When a freestanding (0001)-oriented film of wurtzite AlN (P63mc, 2 cation layers thick) (2×2 supercell, 3 F⁻ adsorbed on the positive surface and as many H⁺ on the negative surface per 33 Å² cell) is calculated with PBEsol on r2SCAN+rVV10 geometries (remark: not checked against measurements; sensitive to the arrangement of H), the vacuum-level shift on going from the negatively to the positively polarised face is 3.04 eV.
We ran r2SCAN on r2SCAN+rVV10 geometries on a free-standing (101) slab of polar orthorhombic (Pca21) HfO2 with 8 cation layers (polar axis along c, 3 HF adsorbed on each surface per 36 Å² cell) (remark: not checked against measurements; it may have no barrier to the lower form; sensitive to the arrangement of H; only metastable) and found that its vacuum-level shift on going from the negatively to the positively polarised face is -2.46 eV.
We ran LDA on r2SCAN+rVV10 geometries on a free-standing (101) slab of polar orthorhombic (Pca21) ZrO2 with 8 cation layers (polar c axis, 3 O replaced with F (2 F per O) on each face of a 37 Å² surface cell) (remark: not checked against measurements; it may have no barrier to the lower form; only metastable) and found that its vacuum-level shift on going from the negatively to the positively polarised face is -1.18 eV.